Calculated properties

Compound; Symmetry; System; Theory; Remark; Result; experimental value
Mn8SeTe7; P3m1; -; r2SCAN; not the ground state; "D_calc 4.639 g cm⁻³; nearest-neighbor distance averaged over all atoms 2.720 angstrom; lattice constant a 4.472 angstrom; lattice constant c 29.18 angstrom; ⟨d⟩ from the Mn site to its 4 NNs 2.739 angstrom"; -
K3AuI2; I4/mmm; -; r2SCAN; -; "D_calc 3.708 g cm⁻³; nearest-neighbor distance averaged over all atoms 3.435 angstrom; lattice constant a 4.936 angstrom; lattice constant c 20.88 angstrom; ⟨d⟩ from the K site to its 6 NNs 3.487 angstrom"; -
Nb2Mo4IrGa; Pm, #6; -; r2SCAN; -; "D_calc 10.91 g cm⁻³; nearest-neighbor distance averaged over all atoms 2.573 angstrom; lattice constant a 5.003 angstrom; b-axis length 5.010 angstrom; lattice constant c 5.049 angstrom; angle β between the conventional lattice vectors a and c 90.54 °"; -
Cu2Al5; C2/m, #12; -; r2SCAN; -; "D_calc 4.277 g cm⁻³; nearest-neighbor distance averaged over all atoms 2.698 angstrom; lattice constant a 8.654 angstrom; b-axis length 3.833 angstrom; lattice constant c 6.182 angstrom; angle β between the conventional lattice vectors a and c 97.25 °"; -
Pb2F2ClBr; P4mm, #99; -; r2SCAN; -; "D_calc 7.306 g cm⁻³; nearest-neighbor distance averaged over all atoms 2.734 angstrom; lattice constant a 4.135 angstrom; lattice constant c 7.547 angstrom; ⟨d⟩ from the Pb site to its 4 NNs 2.541 angstrom"; -
face-centered cubic Pd; -; ε_biax = +1.6% in the (110) plane; r2SCAN; -; "D_calc 11.66 g cm⁻³; nearest-neighbor distance averaged over all atoms 2.717 angstrom; d_min(Pd–first shell) 2.717 angstrom; distance from Pd to its farthest first-shell neighbor 2.808 angstrom; strain along the (110) plane normal -1.697 %"; unstrained Pd (cubic, Fm-3m): density 12.02 g/cm³ (293 K)
AgAl3; Pmmm, #47; -; r2SCAN; -; "D_calc 4.787 g cm⁻³; nearest-neighbor distance averaged over all atoms 2.814 angstrom; lattice constant a 2.814 angstrom; b-axis length 4.033 angstrom; lattice constant c 5.772 angstrom; ⟨d⟩ from the Ag site to its 12 NNs 2.862 angstrom"; -
LiCrO2; P2/c, #13; -; PBEsol; -; "D_calc 4.459 g cm⁻³; nearest-neighbor distance averaged over all atoms 1.965 angstrom; lattice constant a 2.840 angstrom; b-axis length 6.026 angstrom; lattice constant c 4.819 angstrom; angle β between the conventional lattice vectors a and c 124.8 °"; -
AuCu3; Pmm2, #25; -; PBEsol; -; "D_calc 12.44 g cm⁻³; nearest-neighbor distance averaged over all atoms 2.568 angstrom; lattice constant a 2.683 angstrom; b-axis length 4.264 angstrom; lattice constant c 4.523 angstrom; ⟨d⟩ from the Cu site to its 12 NNs 2.632 angstrom"; -
MgScPt; I4mm, #107; -; r2SCAN; -; "D_calc 7.846 g cm⁻³; nearest-neighbor distance averaged over all atoms 2.783 angstrom; lattice constant a 3.440 angstrom; lattice constant c 9.453 angstrom; ⟨d⟩ from the Pt site to its 8 NNs 2.814 angstrom"; -
CsNa2BN2; I4/mmm; -; r2SCAN; -; "D_calc 3.635 g cm⁻³; nearest-neighbor distance averaged over all atoms 2.040 angstrom; lattice constant a 4.503 angstrom; lattice constant c 9.809 angstrom; ⟨d⟩ from the Cs site to its 20 NNs 3.351 angstrom"; -
Nb2Au3; Immm, #71; -; r2SCAN; -; "D_calc 14.84 g cm⁻³; nearest-neighbor distance averaged over all atoms 2.840 angstrom; lattice constant a 2.925 angstrom; b-axis length 4.141 angstrom; lattice constant c 14.35 angstrom; ⟨d⟩ from the Au site to its 12 NNs 2.910 angstrom"; -